First-principles data

formula & space group & system & theory & result \\
\hline
Ta$_{4}$GeC$_{3}$ & #215 & +0.5% axial strain in the [001] direction & DFT-LDA & density of states within about 0.2 eV of the Fermi level 0.363 states/eV per atom; energy relative to the unstrained cell 0.164 meV/atom; uniaxial stress, positive in tension 0.747 GPa \\
FePt2Ni & P4/mmm & +2.25% shear strain between [100] and [001] & revPBE & density of states within about 0.2 eV of the Fermi level 0.784 states/eV per atom; mean Fermi velocity 3.670 10⁵ m/s; spin polarisation near the Fermi level -54.60 %; largest spin moment on one atom 3.256 μB \\
RuNiAl$_{2}$ intermetallic & #123 & biaxially strained by -2% in the (110) plane & GGA-PBE & density of states within about 0.2 eV of the Fermi level 0.344 states/eV per atom; mean Fermi velocity 5.370 10⁵ m/s \\
MgCrPBr & #25 & under +1.5% shear between [010] and [001] & GGA-PBEsol & density of states within about 0.2 eV of the Fermi level 0.404 states/eV per atom; mean Fermi velocity 2.799 10⁵ m/s; spin polarisation near the Fermi level 100 %; largest spin moment on one atom 3.531 μB; energy relative to the unstrained cell 0.199 meV/atom; shear stress 0.184 GPa \\